First-principles data

compound, symmetry, system, lab value, theory, result
Hf₂Ta₂C₂AsP, P3m1, -, -, r²SCAN, formation energy per atom -1.00 eV/atom
Ag₃Ge₁₅O₂₆, Pm, "wavelength: 555, thickness: 200", -, r²SCAN, lowest of the three principal plasma energies 0.76 eV; intermediate-to-maximum principal plasma frequency ratio 0.73; R at 555 nm 18 %; −Re(ε)/Im(ε) at a wavelength of 555 nm 0.00; L* colour parameter 51; colour coordinate a* 6
NiS, P213, "(111) surface, no spin", -, PBEsol, surface energy per unit area 0.63 J/m2
Si₃B₄O₁₂, Fdd2, -, -, HSE06, calculated Eg (direct) 7.99 eV
Mn₂HTe, P2₁, -, -, r²SCAN, max. atomic moment 3.26 μ_B; magnetic polarization J 0.00 T; magnitude of the spin polarisation of the Fermi-level density of states 0.00 %; E(lowest non-FM order) − E(FM) -103 meV per magnetic atom
zinc sulfide ZnS, P4₂/mnm, wavelength: 193, -, HSE06, "HSE06 refractive index at 193 nm 2.74; birefringence Δn (λ = 193 nm, HSE06 bands) 0.469"
wurtzite BeTe, -, -, "BeTe (F-43m): smallest direct gap 4.2 eV; BeTe (zincblende, F-43m): density 5.09 g/cm³ (calculated density)", HSE06+D3, calculated Eg (direct) 3.67 eV; ρ 5.34 g/cc; decomposition energy (negative if stable) 7 meV/atom
Y2Si7O2, R-3m, -, -, r²SCAN, ρ 3.31 g/cc; decomposition energy (negative if stable) 11 meV/atom; cohesive energy per atom 5.52 eV/atom
ZnGa2GeN4, I-42m, -, -, DD-r2SCANH with spin-orbit coupling, Eg^dir − Eg (DD-r2SCANH) 0.00 eV
radium tin sulfide RaSnS₃, Pnma, -, -, HSE06+D3, calculated Eg (direct) 2.01 eV; calculated band gap with SOC 1.79 eV; ρ 5.97 g/cc; decomposition energy (negative if stable) -8 meV/atom
Cs6Ti2O7, P21/c, -, -, r²SCAN, ρ 4.60 g/cc; decomposition energy (negative if stable) -20 meV/atom; cohesive energy per atom 4.62 eV/atom
Cu₂HgSiTe₄, Pmn2₁, -, -, r2SCAN+rVV10, bulk modulus K 56 GPa